formula; case; method; d_min(Sc-Mo) [Å]; Bader partial charge on the Sc solute [e]; additional expansion perpendicular to the boundary plane vs. the clean boundary [Å]
Sc-doped Σ11(332)[1-10] symmetric tilt grain boundary in bcc Mo; on Mo sites, solute coverage 4.3 atoms/nm²; DFT (r2SCAN); 2.73; 1.42; 0.10